Simulation summary

compound	space group	case	functional	result
TiMoCN	Cm	-3.6% biaxial strain in the (001) plane	LDA	mean density of states in a window of roughly ±0.4 eV centred on E$_F$ 0.346 states/eV per atom; E$_{strained}$ − E$_{unstrained}$ 53.19 meV per atom; average in-plane stress (tensile positive) -23.64 GPa
HfZrTa2Te8	P2/m	+1.2% uniaxial strain along [010]	LDA	mean density of states in a window of roughly ±0.4 eV centred on E$_F$ 0.482 states/eV per atom